Simulation summary

According to HSE12, trigonal MgAu2AgAl2 (P-3m1, No. 164) has a D(E) averaged from about 0.2 eV below to about 0.2 eV above EF of 0.197 states/eV per atom. At the HISS level, the (100) surface of tetragonal Cu2NiAsS4 (I-42m, No. 121) (7.8 Å film) shows a D(E) averaged from about 0.2 eV below to about 0.2 eV above EF of 0.246 states/eV per atom. According to HSE03+SOC, the (100) surface of monoclinic Nb2W2Mo3 (C2/m, No. 12) (9.9 Å film) has a D(E) averaged from about 0.2 eV below to about 0.2 eV above EF of 0.649 states/eV per atom. According to r2SCAN+D3(BJ)+SOC, the (110) surface of tetragonal Sc3Ir2Cu (P4/mmm, No. 123) (6.7 Å film) has a D(E) averaged from about 0.2 eV below to about 0.2 eV above EF of 0.618 states/eV per atom. According to GGA-PBEsol, a slab cut parallel to the (11-20) plane of W2Al (about 13 Å thick ({110} on the underlying cubic axes)) has a D(E) averaged from about 0.2 eV below to about 0.2 eV above EF of 0.653 states/eV per atom. According to HSE, the (100) surface of ScRu2Ga2 (P4/mbm) (3.5 Å film) has a D(E) averaged from about 0.2 eV below to about 0.2 eV above EF of 0.394 states/eV per atom. At the HISS+SOC level, the (11-20) surface of trigonal MgScCu2Ga2 (P-3m1, No. 164) (8.5 Å film) shows a D(E) averaged from about 0.2 eV below to about 0.2 eV above EF of 0.350 states/eV per atom. According to r²SCAN, the (101) surface of tetragonal Ca4ZrPd5 (P4/mmm, No. 123) (10.1 Å film) has a D(E) averaged from about 0.2 eV below to about 0.2 eV above EF of 0.613 states/eV per atom. According to optB88-vdW, the (110) surface of monoclinic Ti3Se4 (C2/m, No. 12) (16.6 Å film) has a D(E) averaged from about 0.2 eV below to about 0.2 eV above EF of 0.839 states/eV per atom. According to GGA-PBEsol, the (100) surface of orthorhombic WRuO4 (Cmmm, No. 65) (10.2 Å film) has a D(E) averaged from about 0.2 eV below to about 0.2 eV above EF of 0.596 states/eV per atom. According to HSEsol, the (101) surface of tetragonal NbSn2 (I4/mcm, No. 140) (8.6 Å film) has a D(E) averaged from about 0.2 eV below to about 0.2 eV above EF of 0.355 states/eV per atom. According to BEEF-vdW, the (110) surface of tetragonal Pd4Cu5 (I4/mmm, No. 139) (11.3 Å film) has a D(E) averaged from about 0.2 eV below to about 0.2 eV above EF of 0.550 states/eV per atom.